Calculated properties

Formula  Space group  Case  Theory  Remark  Result
Ru2Co2Ni  P2/m  -3% biaxial strain in the (001) plane  CHGNet 0.3.0 (machine-learned potential)  -  mean atomic volume 12 Å^3/atom
MgZnSi2P4  I-4  -  DFT-HSE06  -  calculated band gap E_g 2.0 eV
NbOClBr2  C2  -  HSE06+D3(BJ)  without LO-TO splitting  highest-frequency Γ mode without LO–TO splitting 697 1/cm
CuNiO2  C2/m  -1% biaxial strain in the (001) plane  PET-OMat-S (machine-learned potential)  -  mean atomic volume 10 Å^3/atom
Al4As3Bi  P-43m  on the lattice of Ga4As3Bi  MACE-MPA-0 (machine-learned potential)  -  wavenumber of the lowest-lying optical phonon at the Brillouin zone centre (negative if imaginary) 74.56 1/cm
lanthanum tin selenide (La4SnSe3)  I4/mmm  +0.8% uniaxial strain along [100]  SG4  -  mean density of states in a window of roughly ±0.2 eV centred on E_F 0.441 states/eV per atom; total energy per atom referenced to zero strain 0.900 meV/atom; applied uniaxial stress (σ > 0 for tension) 1.269 GPa
Ca2Sc3GaTe8  Pm  -  DD-r2SCANH  -  calculated band gap E_g 1.7 eV
HfZrTi2Ta4Ge4  Amm2  at 4 GPa  rev-vdW-DF2  -  mean density of states in a window of roughly ±0.4 eV centred on E_F 0.548 states/eV per atom